Computed values

We ran DFT-r2SCAN on TiCu₂(100) surface (Cmcm) (11.8 Å thin film) and found that its mean NN distance is 2.557 angstrom, its distance between the top and bottom atomic planes of the slab is 10.71 angstrom and its minimum interatomic distance is 2.544 angstrom.

We ran DFT-r2SCAN on a (001)-oriented film of Au₂Cu₃ (roughly 15 Å in thickness, outermost Au sites occupied by Li) and found that its WF is 2.91 eV.

We ran DFT-HSE06 on the (11-20) surface of CdInPS (R3m) (8.3 Å film) and found that its ionization potential is 6.11 eV.

We ran DFT-PBEsol on YZrBi (P4/nmm) and found that its formation enthalpy is -0.65 eV per atom.

When HfZr₃Fe₄Cu₂ (P1) is calculated with DFT-r2SCAN, the volumetric mass density is 8.703 g/cm^3, the mean NN distance is 2.395 angstrom, the a is 4.927 angstrom, the unit cell dimension b is 5.050 angstrom, the length of lattice vector c is 7.348 angstrom and the mean nearest-neighbour (NN) distance of zirconium for a coordination number of 15 is 2.972 angstrom.

When a neutral Tl vacancy in TlCuF3 (I4/mcm) (30-atom cell) is calculated with PBEsol+DMFT, the largest paramagnetic-state d-shell local moment at long times is 0.954 Bohr magnetons and the largest equal-time local magnetic moment of any d shell is 0.980 Bohr magnetons.

When NaLiO₂(11-20) surface (P6₃/mmc) (4.9 Å thin film) is calculated with r2SCAN+D4, the ionization potential is 3.75 eV.

We ran HSE12s on Sc₄RhPt₂Zn(10-10) surface (R-3m) (5.3 Å thin film) and found that its WF is 3.38 eV.

When SrPbHf2O6 (Cm) is calculated with SCAN (remark: doubtful: it includes the strain energy of another functional's geometry), the formation enthalpy is -3.17 eV per atom.

When PbSiGe3O9 (P-6c2) is calculated with DFT-PBEsol, the average volume per atom is 13.2 Å^3/atom.

When a Mo-for-vanadium substitution in HfV₆Ge₆ (P6/mmm) (1/18 substitution) is calculated with DFT-PBEsol (remark: doubtful), the energy of substitution is 0.58 eV.

We ran r2SCAN+SOC on Ir₅InGa₄(101) surface (P4/mmm) (11.8 Å thin film) and found that its WF is 4.28 eV.

When a neutral Co vacancy (next to 6 Co, 1 Cu and 7 Ti) in Ti3Co4Cu (R-3m) (32-atom cell) is calculated with DFT-PBEsol, the DOS within ~0.4 eV of EF is 0.699 states/eV per atom.

We ran DFT-PBEsol on the (0001) surface of rhombohedral NdOF (R-3m) (6.5 Å film) and found that its maximum atom-resolved spin moment is 2.905 Bohr magnetons.

We ran r2SCAN+rVV10 on LiPoO2Br (P21/m) and found that its formation enthalpy is -1.46 eV per atom.

When Hf₄RhPd(100) surface (Cmmm) (9.2 Å thin film) is calculated with DFT-PBEsol, the WF is 4.03 eV.